{"formula": "Si:H glass (90 at.% Si and 10 at.% H, 2.199 g/cm3)", "xc": "r2SCAN+rVV10", "remark": "a learned potential made the glass; this method failed its lab check; its conductivities tend to be low", "Allen-Feldman thermal conductivity at room temperature [W/m-K]": 0.653, "thermal diffusivity at room temperature [mm²/s]": 0.393}
{"formula": "La–Zr–O glass (32.1 at.% La, 6.6 at.% Zr and 61.3 at.% O)", "xc": "r2SCAN+rVV10", "remark": "a learned potential made the glass; this method failed its lab check; its conductivities tend to be low", "Allen-Feldman thermal conductivity at room temperature [W/m-K]": 0.765, "thermal diffusivity at room temperature [mm²/s]": 0.353}
{"formula": "GeSbS glass (atomic ratio Ge:Sb:S = 19:45:36)", "xc": "r2SCAN+rVV10", "remark": "a learned potential made the glass; this method failed its lab check; its conductivities tend to be low", "Allen-Feldman thermal conductivity at room temperature [W/m-K]": 0.158, "thermal diffusivity at room temperature [mm²/s]": 0.115}
{"formula": "amorphous Ta62Hf17Ge11Si10 oxide", "xc": "r2SCAN+rVV10", "remark": "a learned potential made the glass; this method failed its lab check; its conductivities tend to be low", "Allen-Feldman thermal conductivity at room temperature [W/m-K]": 0.627, "thermal diffusivity at room temperature [mm²/s]": 0.295}
{"formula": "Si–Zr–B–O glass (25.3 at.% Si, 5.7 at.% Zr, 2.7 at.% B and 66.2 at.% O)", "xc": "r2SCAN+rVV10", "remark": "a learned potential made the glass; the cells have voids; this method failed its lab check; its conductivities tend to be low", "Allen-Feldman thermal conductivity at room temperature [W/m-K]": 0.745, "thermal diffusivity at room temperature [mm²/s]": 0.430}
{"formula": "amorphous Hf85Ti15 oxide", "xc": "r2SCAN+rVV10", "remark": "a learned potential made the glass; this method failed its lab check; its conductivities tend to be low", "Allen-Feldman thermal conductivity at room temperature [W/m-K]": 0.874, "thermal diffusivity at room temperature [mm²/s]": 0.337}
{"formula": "amorphous As11Te50Se39", "xc": "r2SCAN+rVV10", "remark": "a learned potential made the glass; this method failed its lab check; its conductivities tend to be low", "Allen-Feldman thermal conductivity at room temperature [W/m-K]": 0.139, "thermal diffusivity at room temperature [mm²/s]": 0.113}
{"formula": "Al–Mg–O glass (31.9 at.% Al, 10.1 at.% Mg and 58 at.% O)", "xc": "r2SCAN+rVV10", "remark": "a learned potential made the glass; this method failed its lab check; its conductivities tend to be low", "Allen-Feldman thermal conductivity at room temperature [W/m-K]": 1.49, "thermal diffusivity at room temperature [mm²/s]": 0.605}
{"formula": "amorphous Si37Y34Hf29 oxide", "xc": "r2SCAN+rVV10", "remark": "a learned potential made the glass; this method failed its lab check; its conductivities tend to be low", "Allen-Feldman thermal conductivity at room temperature [W/m-K]": 0.693, "thermal diffusivity at room temperature [mm²/s]": 0.316}
{"formula": "amorphous Ti62Ba19Si12Bi7 oxide", "xc": "r2SCAN+rVV10", "remark": "a learned potential made the glass; this method failed its lab check; its conductivities tend to be low", "Allen-Feldman thermal conductivity at room temperature [W/m-K]": 0.776, "thermal diffusivity at room temperature [mm²/s]": 0.347}
{"formula": "Hf–La–O glass (31.9 at.% Hf, 1.7 at.% La and 66.4 at.% O)", "xc": "r2SCAN+rVV10", "remark": "a learned potential made the glass; this method failed its lab check; its conductivities tend to be low", "Allen-Feldman thermal conductivity at room temperature [W/m-K]": 0.832, "thermal diffusivity at room temperature [mm²/s]": 0.333}
{"formula": "Hf–Zr–Y–Si–O glass (18.3 at.% Hf, 9.2 at.% Zr, 3.4 at.% Y, 3.1 at.% Si and 66.1 at.% O)", "xc": "r2SCAN+rVV10", "remark": "a learned potential made the glass; this method failed its lab check; its conductivities tend to be low", "Allen-Feldman thermal conductivity at room temperature [W/m-K]": 0.844, "thermal diffusivity at room temperature [mm²/s]": 0.342}